Calculated properties

wurtzite cadmium sulphide (space group P63mc), Er substituting for Cd (Er_{Cd}); DD-RSH-CAM; nearest-neighbour distance d_NN of Er (neighbour: S), charge +1: 2.59 Å; off-centre displacement of the Er atom at charge +1: 0.06 Å